Formula & Space group & Method & Result \\
\hline
TlBeBr$_3$ & No. 12 & r2SCAN+rVV10 & electron density of states mass 0.54 m_e; effective density of conduction states at 300 K 9.8e+18 per cm³; distance to the next conduction band 0.54 eV; hole mass 2.1 m_e; hole density of states mass 4.6 m_e; effective density of valence states at 300 K 2.5e+20 per cm³ \\
AcSBr & P21/c & r2SCAN+rVV10 & electron density of states mass 1.3 m_e; effective density of conduction states at 300 K 3.5e+19 per cm³; distance to the next conduction band 0.18 eV; hole mass 1.2 m_e; hole density of states mass 4.5 m_e; effective density of valence states at 300 K 2.4e+20 per cm³ \\
Ca3SbTe & Cmce & r2SCAN+rVV10 & electron density of states mass 1.1 m_e; effective density of conduction states at 300 K 2.9e+19 per cm³; distance to the next conduction band 0.00 eV; hole mass 0.87 m_e; hole density of states mass 0.83 m_e; effective density of valence states at 300 K 1.9e+19 per cm³ \\
CsCrF$_3$ & No. 140 & r2SCAN+U & electron density of states mass 3.8 m_e; effective density of conduction states at 300 K 1.8e+20 per cm³; distance to the next conduction band of its spin 0.08 eV; hole mass 8.5 m_e; hole density of states mass 14 m_e; effective density of valence states at 300 K 1.3e+21 per cm³ \\
Cs$_3$Fe$_2$Cl$_9$ & No. 194 & r2SCAN+U+rVV10 & electron density of states mass 10 m_e; effective density of conduction states at 300 K 7.9e+20 per cm³; distance to the next conduction band of its spin 0.00 eV; hole mass 3.3 m_e; hole density of states mass 5.0 m_e; effective density of valence states at 300 K 2.8e+20 per cm³ \\
SrScPO & No. 26 & r2SCAN & electron density of states mass 1.2 m_e; effective density of conduction states at 300 K 3.4e+19 per cm³; distance to the next conduction band 0.10 eV; hole mass 0.70 m_e; hole density of states mass 0.66 m_e; effective density of valence states at 300 K 1.4e+19 per cm³ \\
SrGaPO & No. 186 & r2SCAN & electron density of states mass 1.3 m_e; effective density of conduction states at 300 K 3.6e+19 per cm³; distance to the next conduction band 0.00 eV; hole mass 0.61 m_e; hole density of states mass 1.3 m_e; effective density of valence states at 300 K 3.6e+19 per cm³ \\
Tl$_3$Bi(AsO$_4$)$_2$ & No. 164 & r2SCAN & electron density of states mass 0.61 m_e; effective density of conduction states at 300 K 1.2e+19 per cm³; distance to the next conduction band 1.56 eV; hole mass 1.2 m_e; hole density of states mass 3.4 m_e; effective density of valence states at 300 K 1.5e+20 per cm³ \\